DFT results

Nb2GeB2 (P-6m2) by PBEsol -> logarithmic average phonon frequency ω_log 23.7 meV, defect-free London length λL 48 nm, clean-limit coherence length 2174 nm, electron–phonon coupling constant times mean square phonon energy 440 meV²